Task: estimate the PBEsol result for Ti4Ga3 intermetallic in P6/mmm.
Answer: cell volume per atom 15.3 Å³ per atom